First-principles data

crystal, symmetry, case, method, mean electron mass [electron masses]
Cs2I6PbSn, #83, -, GGA-PBEsol, 0.13
SnS2 (tin disulfide), -, atomically thin sheet, PBE+SOC, 0.36